Computed values

compound	space group	theory	static dielectric constant
RbSO2F	P21/m	DFT (r2SCAN)	5.0